Calculated properties

Mg2SnO4 (space group Cmmm) (temperature: 300) was studied in r²SCAN+rVV10, where its lattice thermal conductivity in its best direction at 300 K by the Boltzmann equation in r2SCAN equals 13.44 W/(m K), its mean lattice thermal conductivity with one isotope of each element at 300 K by the Boltzmann equation in r2SCAN equals 8.34 W/(m K), its share of the heat-carrying phonons' scattering that is by four-phonon collisions at 300 K by the Boltzmann equation in r2SCAN equals 8.6 %, its free path beyond which half of the heat is carried at 300 K by the Boltzmann equation in r2SCAN equals 14.7 nm, its lattice thermal conductivity along a at 300 K by the Boltzmann equation in r2SCAN equals 5.93 W/(m K) and its lattice thermal conductivity along b at 300 K by the Boltzmann equation in r2SCAN equals 5.17 W/(m K).
Within r²SCAN's bands fitted to HSE06's (with spin-orbit coupling), ZnCdCu4O8 (space group P2/c, #13) is found to have a band gap of the bands used, in HSE06 with spin-orbit coupling of 1.81 eV.
Mg2HfIr2Au (space group P4/mmm) was studied in r²SCAN, where its phonon-limited resistivity at 300 K along the best direction in r2SCAN equals 4.48 μΩ cm, its ratio of the highest to the lowest resistivity by direction in r2SCAN equals 3.96, its phonon-limited resistivity at 77 K by Ziman's formula in r2SCAN equals 1.86 μΩ cm, its rise of the phonon-limited resistivity with temperature at 300 K in r2SCAN equals 0.347 % per K, its Drude lifetime of the electrons at 300 K in r2SCAN equals 18.3 fs and its plasma energy in r2SCAN equals 5.48 eV.
Within r²SCAN+rVV10, AlCs2OHF5 (space group P21/c, #14) is found to have a formation energy of -2.96 eV per atom.
Within r²SCAN+rVV10, γ-CuI (space group F-43m, #216) is found to have a shear modulus of 15 GPa and a Young's modulus of 42 GPa.
Within HSE06, PdMnO4 (space group P21212, #18) is found to have a theoretical least direct gap of 2.13 eV, a density of 6.48 g/cm³ and an energy above competing phases of 108 meV/atom.
OsRe3NbHf3 (space group P4mm, #99) was studied in r²SCAN+rVV10, where its bulk modulus equals 241 GPa.
W3Gd2O12 (space group Ia-3d, #230) was studied in HSE06, where its formation energy equals -2.63 eV per atom. Experimentally, W3Gd2O12 (C2/c) has a formation enthalpy of -4607 kJ/mol (298 K).
Sc2B4O9 (space group C2, #5) was studied in HSE06, where its theoretical least direct gap equals 6.18 eV.
LuMgScHfO6 (space group P21) was studied in r²SCAN, where its magnetic moment equals 0.00 μB per atom.
Within r²SCAN, Al4GeSiAs4 (space group R3m, #160) (temperature: 300) is found to have a lattice thermal conductivity along c at 300 K by the Boltzmann equation in r2SCAN of 60.03 W/(m K).
Within r²SCAN+rVV10, half-Heusler BiRhHf is found to have a formation energy of -0.74 eV per atom.
Ni3Pb2O8 (space group C2/m, #12) was studied in r²SCAN+U, where its magnetic moment equals 0.00 μB per atom.
WSr2O5 (space group Pnma, #62) was studied in r²SCANh (remark: without LO-TO splitting), where its highest zone-center phonon equals 889 cm⁻¹.
Within r²SCAN with independent particles and HSE06's gap, at 589 nm, Zr2BiBa4SbO12 (space group R3, #146) is found to have a birefringence at 589 nm, if that lies below the direct gap of 0.020 and a refractive index at 589 nm, if that lies below the direct gap of 2.15.
Within fully quasi-harmonic phonons in HSE06 (with r²SCAN's k-mesh correction), Sc4Y2Si6O21 (space group C2, #5) is found to have a mean linear thermal expansion at 300 K in the full quasi-harmonic approximation by HSE06 of 3.1 10⁻⁶/K.
HfTi2TaN4 (space group I4/mmm) (pair: Hf Ta) was studied in PET-MAD, in a cluster expansion on structures that the potential relaxed and DFT didn't, where its share of antisites at 1000 K by a learned potential's cluster expansion equals 50 % and its ordering energy by a learned potential's cluster expansion equals -7 meV per atom.
Within r²SCAN, Al4Rh3Ru (space group Im-3m, #229) is found to have a formation energy of -1.11 eV per atom.
ordered AlSb0.5As0.5 (space group P-4m2, #115) was studied in r²SCAN+rVV10, where its volume equals 25.8 Å³ per atom.
Within an independent-particle absorption spectrum (r²SCAN+rVV10, shifted to HSE06's gap), Ba3Ti3O6(BO3)2 (space group P-62m) is found to have a theoretical height of the onset of absorption above the band gap of 0.46 eV, a birefringence at 589 nm of 0.154 and a refractive index at 589 nm of 2.11.
Within r²SCAN, AuTlS (space group Cmcm, #63) is found to have a formation energy of -0.31 eV per atom.
IrRh2 (space group Cmcm, #63) was studied in r²SCAN, for the best-conducting or the mean polarisation, where its energy of the lowest plasmon for the best-conducting or the mean polarisation equals 9.29 eV.
Within r²SCAN, PtThSb3 (space group Pbcm, #57) is found to have a density of 10.24 g/cm³, an energy above competing phases of 146 meV/atom, a cohesive energy of 4.57 eV/atom and a states at Fermi level of 0.42 per eV per atom.
GeBPN4 (space group I212121, #24) was studied in r²SCAN, where its magnetic moment equals 0.00 μB per atom.